With GFN1-xTB (tight binding), we obtain for HfGeSi4N8 in P1 (remark: doubtful) a directional harmonic mean hole mass ⟨1/mh*⟩⁻¹ of 3.346 m_0.